DFT results

With r²SCAN, we obtain for substitutional hafnium on the zinc site in cubic ordered Mg0.25Zn0.75Se in #215 (chemically ordered alloy) a distance from the Hf atom to its nearest neighbour, Se (charge 0) of 2.54 Å and a displacement of the Hf atom from the lattice site (charge 0) of 0.42 Å.